DFT results

Sc2C3 (No. 220); optB88-vdW//rev-vdW-DF2 (remark: not checked against measurements; has imaginary modes); enthalpy of formation at 298 K (harmonic approximation): -0.446 eV/atom